Computed values

| compound | symmetry | system | method | remark | result |
|---|---|---|---|---|---|
| bilayer of GaSe-type GaInS2 (S-Ga-In-S from the bottom) on SnSe2 in AbC BccB stacking | - | bottom-up stacking notation, uppercase anions, strained into a commensurate 1×1 cell | optB86b-vdW | not checked against measurements | electrostatic potential step (vacuum above minus below) -257.6 mV; interlayer shear mode of rigid layers 14.4 cm-1; interlayer breathing mode of rigid layers 27.6 cm-1 |
| interstitial C in the subsurface of ferromagnetic Ni(111) | - | C coverage of 2.1 atoms/nm², most favorable site 2.15 to 4.3 Å beneath the surface | rev-vdW-DF2 | - | vibrational frequency of C in the fixed host (lowest of three modes) 637 cm⁻¹; vibrational frequency of C in the fixed host (middle of three modes) 639 cm⁻¹; vibrational frequency of C in the fixed host (highest of three modes) 657 cm⁻¹ |
| ZrSiO4 | I41/amd | Ti on Si's site | DD-RSH-CAM | this charge state isn't settled | distance from the Ti atom to its nearest neighbour, O (charge -2) 1.92 Å; displacement of the Ti atom from the lattice site (charge -2) 0.00 Å |
| low-cristobalite SiO2(101) (single-silanol coverage: 4.9 nm⁻²) | - | band of the symmetric N-C stretch of CH3 bonded to N (one mode per cell) at the reacting site before the step O-Hf(C5H5)(NMe2)(OH)* + H2O → O-Hf(C5H5)(OH)2* + HNMe2 (earlier: HfCp(NMe2)3 binds at O-H and loses NMe2 as HNMe2, then H2O replaces the grafted group's NMe2 with OH, releasing HNMe2), cell area 1.6 nm² | rev-vdW-DF2 | - | mean length of the stretching bonds 1.463 Å |
| a single Cu adatom on Al(111) under 3% of biaxial compression | - | - | transition-state theory on r2SCAN+rVV10 | not checked against measurements; the prefactor is assumed, and may be tenfold off | rate per path of exchange with a surface atom (25 °C) 1400 s⁻¹; rate per path of exchange with a surface atom (100 °C) 100000 s⁻¹; rate per path of exchange with a surface atom (250 °C) 1.3e+07 s⁻¹; rate per path of exchange with a surface atom (400 °C) 1.9e+08 s⁻¹ |
| polar o-Hf0.5Zr0.5O2 with 12.5% of the cations replaced by Ti | - | (001) film, +2% biaxial strain, Hf14Zr14Ti4O64 SQS cell, homogeneous polarization switching with polar and spacer layers interchanged | r2SCAN+rVV10 | not checked against measurements | energy of the reversed state relative to the start, with the dopants left in place -4.9 meV per formula unit; spontaneous polarization (half the charge switched along c) 37.6 μC/cm² |
| wurtzite GaN | - | Li_Ga-S_N pair, spin-1/2 center with charge 0, near-Cs symmetry | r2SCAN on HSE06 geometries | - | net spin on all the Ga atoms -0.02 electrons; net spin on all the Li atoms 0.02 electrons; net spin on all the N atoms 0.96 electrons; net spin on all the S atoms 0.03 electrons |
| SiO2 film on (1-100)-oriented 4H-SiC | - | O atom (bonded to 1 H at 1.04 Å and 2 Si at 1.74 to 1.79 Å; bonded to the added H; 0.4 Å into the amorphous SiO2 from the interface) at interstitial H (charge +1; 1.3 Å into the amorphous SiO2 from the interface) in a stack | hybrid DFT (HSE06) | one small model of the interface | intrinsic-atomic-orbital (IAO) charge of O (ground state) -0.75 e |
| aqueous PAA/HF oxidation of the Si-H bond, with Si(SiH3)F2-H as a cluster model of silicon | - | 3 extra waters included explicitly, relative to the preassociated etchant at 1 M, multistep oxidation path | ωB97M-V/SMD//B3LYP-D4 | this method missed its lab check; in ωB97M-V/SMD it lies below a neighboring minimum, so is no barrier from that side | Gibbs energy of the first transition state relative to the separated reactants (Si-O forms and 3 H transfers, 25 °C) 35.6 kJ/mol |
| zinc-blende GaAs | F-43m | Ir on Ga's site, charge 0, spin 1, about Cs symmetry, nucleus: Ga with 4 As at 2.45 to 2.47 Å, 4.04 Å from the atom with the most spin, mean of 3 alike | r2SCAN on HSE06 geometries | the ground state is unsure | net spin on the atom (in its Voronoi cell) 0.032 electrons |
| a-In-Zn-O (cation ratio In:Zn = 2:1) | - | O atom (of those within 4 Å) whose 1s level changes most at an O vacancy (charge 0) | r2SCAN with a full core hole | such values missed their lab check; a learned potential made the glass; some sites may ionize in a larger cell; some sites aren't minima in HSE06; some sites include a lasting rearrangement of the glass | centroid of the O K-edge absorption (over 528 to 548 eV, with 1 eV broadening, calibrated to ZnO's measured peak, mean over the 6 sites where it's bonded to 3 In and 1 Zn) 538.13 eV; centroid of the O K-edge absorption (over 528 to 548 eV, with 1 eV broadening, calibrated to ZnO's measured peak, mean over the 5 sites where it's bonded to 4 In) 537.98 eV; shift of the onset of the O K-edge absorption (relative to the same atom without the defect, mean over 23 sites) -0.30 eV; shift of the onset of the O K-edge absorption (relative to the same atom without the defect, lowest of 23 sites) -1.13 eV; shift of the onset of the O K-edge absorption (relative to the same atom without the defect, highest of 23 sites) 0.53 eV; scatter (1σ) of the shift of the onset of the O K-edge absorption (over 23 sites) 0.37 eV |
| reaction Ni(CH2CHCH2)(Cp)* → Ni(cyclo[CCHCHCHCH])(CH2CHCH2)* + H* on Al/Ni-terminated NiAl(110) precovered with 3.0 (Cp) per nm² | - | surface cell area 1.64 nm² | harmonic transition-state theory on rev-vdW-DF2 | this method missed its lab check on clean surfaces' barriers; may be too fast, as any rise to the separated fragments isn't counted | log10 of the forward rate constant in s⁻¹ (200 °C) -4.2; log10 of the forward rate constant in s⁻¹ (300 °C) -1.4; log10 of the forward rate constant in s⁻¹ (400 °C) 0.6; log10 of the reaction probability per collision from the gas (300 °C, if the layer doesn't block it) -14.3 |
| SiC | F-43m | B on C's site at the C core of the Lomer edge dislocation, Burgers vector 1/2⟨110⟩, line along ⟨110⟩, glide plane (001), core structure: 5/7 ring, one defect per 12.3 Å of line | DFT (r2SCAN) | this method missed its lab check in Si; the crystal between the cell's cores is strongly sheared | binding energy to the dislocation (positive if they attract, Fermi level at mid-gap, charge 0 at the core and -1 in the bulk) 1.07 eV; binding energy to the dislocation (positive if they attract, charge +1) 1.98 eV; binding energy to the dislocation (positive if they attract, charge 0) 1.51 eV; binding energy to the dislocation (positive if they attract, charge -1) 1.06 eV |
| ordered Hf0.5Zr0.5O2 | Pc | W_Hf-Vac_Zr pair, polar o-phase, (001) planes stacked Hf/Zr/Hf/Zr, q = 0 | DFT (r2SCAN) | such values missed their lab check | initial-state O 1s binding-energy shift from the perfect crystal (one atom 4.0 Å from the defect's centre) -0.65 eV; initial-state O 1s binding-energy shift from the perfect crystal (one atom 4.2 Å from the defect's centre) -0.69 eV |
| a-Ga-Zn-O (cation ratio Ga:Zn = 2:1) | - | O atom (bonded to 2 Ga and 1 Zn; 3.93 Å from the defect) at interstitial H (charge -1; as a hydroxyl; nearest metals Ga at 2.2 Å, Ga at 2.2 Å, Zn at 2.4 Å, Ga at 2.9 Å and Ga at 3.1 Å) | DFT (r2SCAN) | such values missed their lab check; a learned potential made the glass; metals trap two of the electrons | quadrupole coupling C_Q of ¹⁷O 5.88 MHz; field-gradient asymmetry η 0.19 |
| single interstitial Nb atom in a-Cu50Ta50 | - | initially placed in the largest voids and relaxed, averaged over sites | DFT (r2SCAN) | a learned potential made the glass | Bader charge of Nb (at rest) 0.50 e; Bader volume of Nb (at rest) 15.8 Å³; magnetic moment of Nb (at rest) 0 μB; distance from Nb to its nearest atom (at rest) 2.56 Å |